When a defect pair of a C atom occupying an O lattice site and a S atom occupying an O lattice site (C_O–S_O) in monoclinic gallium sesquioxide (charge +1, spin 1/2, on the O site with 3 Ga at a mean 1.91 Å and the O site with 3 Ga at a mean 1.91 Å, about C1 symmetry, nucleus: Ga with 5 O at 1.92 to 2.02 Å, 2.64 Å from the atom with the most spin) is calculated with DD-PBE0 on HSE06 geometries (remark: this charge is never the stable one; the isotropic part lacks core polarization), the Fermi contact term for ⁶⁹Ga is 32.2 MHz and the axial hyperfine coupling constant b of ⁶⁹Ga (with A∥ = a + 2b) is 7.40 MHz. We ran r2SCAN on HSE06 geometries on Fe on Ga's site next to P on N's site in wurtzite GaN in P63mc (charge 0, spin 5/2, about C3v symmetry, nucleus: Ga with 4 N at 1.93 to 1.96 Å, 2.94 Å from the atom with the most spin, mean of 3 alike) (remark: the isotropic part lacks core polarization; in a test radical the isotropic part was over 25% off the all-electron value) and found that its Fermi contact term for ⁶⁹Ga is 7.07 MHz and its axial hyperfine coupling constant b of ⁶⁹Ga (with A∥ = a + 2b) is 0.90 MHz.